First-principles data

## cubic Y2O3 (Ia-3), Ga migration by the vacancy mechanism, path: the lowest for long-range travel, on Y's site, paired with a vacancy of Y, charge -3
GGA-PBEsol results
remark: not checked against measurements
migration barrier Em: 2.20 eV

## fcc Au, Va_Au-mediated Ta_Au diffusion, path: the lowest for long-range travel
RPBE results
migration barrier Em: 1.69 eV

## IrAl (Pm-3m), Hf migration by the vacancy mechanism, on Al's site, paired with a vacancy of Al
optB86b-vdW on r²SCAN geometries results
remark: not checked against measurements; activation energies built on it missed their lab check
migration energy for three-dimensional diffusion: 3.33 eV
highest saddle-point energy for solute jumps, relative to the most stable solute–vacancy pair: 3.33 eV

## zinc-blende GaAs (F-43m, cubic), Pd_i diffusion, path: the lowest for long-range travel, charge 0
HSE06 results
remark: an unconfirmed saddle
migration barrier Em: 0.08 eV